First-principles data

| Compound | Case | Method | Remark | Mean phonon-defect scattering rate from the mass change alone (2 THz) [ns⁻¹] | Mean phonon-defect scattering rate from the mass change alone (3 THz) [ns⁻¹] | Mean phonon-defect scattering rate from the mass change alone (4 THz) [ns⁻¹] | Mean phonon-defect scattering rate from the mass change alone (6 THz) [ns⁻¹] | Mean phonon-defect scattering rate from the mass change alone (8 THz) [ns⁻¹] | Mean phonon-defect scattering rate from the mass change alone (12 THz) [ns⁻¹] |
|---|---|---|---|---|---|---|---|---|---|
| 4H-SiC | point defect Mn_Si, 4H polytype, quasi-cubic Si site, q = +1, spin moment 2 μ_B, defect density 1e20 cm⁻³, without phonon-carrier scattering | HSE06 (partly with r2SCAN force constants) + T-matrix and Boltzmann transport | the same calculation in r2SCAN missed its lab check on dopants that give free carriers; leaves out scattering by the defect's spin or reorientation; from a small supercell, whose images affect the defect strongly | 0.070 | 0.41 | 1.6 | 18 | 97 | 42 |